Computed values

Formula & Space group & Case & Theory & Remark & Result \\
\hline
AuK$_5$Cl$_4$ (010) & C2/m & 4.4 Å thin film & PBEsol & - & electron affinity 1.44 eV \\
PtPd$_3$P$_2$Te$_6$ & P$\bar{3}$m1 & - & HSE12 & - & computed band gap 0.00 eV \\
AgAu$_3$ (11$\bar{2}$0) & P$\bar{6}$m2 & 8.6 Å thin film & PBEsol & - & density of states within about 0.2 eV of the Fermi level 0.344 states/eV per atom \\
ScY$_2$Mg (110) & P4mm & 9.9 Å thin film & HISS & - & density of states within about 0.2 eV of the Fermi level 0.995 states/eV per atom \\
Sc4PtCu2Ga & R-3m & (10-10) surface, 5.3 Å film & HSE06 & doubtful: it includes the strain energy of another functional's geometry & surface energy 1.56 J/m2 \\
Bi$_2$AuSb (10$\bar{1}$0) & R$\bar{3}$m & 6.2 Å thin film & EV93 & - & density of states within about 0.2 eV of the Fermi level 0.337 states/eV per atom \\
SnIrSc & P4/nmm & Zr at the Sc position, 1 in every 8 substituted & HSE06 & doubtful: the average over energy may be far from the value at the Fermi level itself, and can even change the other way & density of states within about 0.4 eV of the Fermi level 0.258 states/eV per atom \\
Pt$_3$Np & P6$_3$/mmc & - & r2SCAN & - & density of states within about 0.4 eV of the Fermi level 0.561 states/eV per atom; spin polarisation near the Fermi level 76.35 %; largest spin moment on one atom 3.111 μB \\
WV$_2$ (10$\bar{1}$0) & P6$_3$/mmc & 4.2 Å thin film & HSE12 & - & density of states within about 0.2 eV of the Fermi level 0.693 states/eV per atom \\
CdAg$_2$GeS$_4$ & Pna2$_1$ & Zn at the Cd position, 1 in every 4 substituted & r2SCAN & - & substitution energy -0.24 eV \\
PdV (001) & P4/nmm & 5.9 Å thin film & LDA & doubtful: it includes the strain energy of another functional's geometry & surface energy 2.20 J/m2 \\
CuCoRhIr & P3m1 & - & PBEsol & - & net moment 0.66 μB/atom \\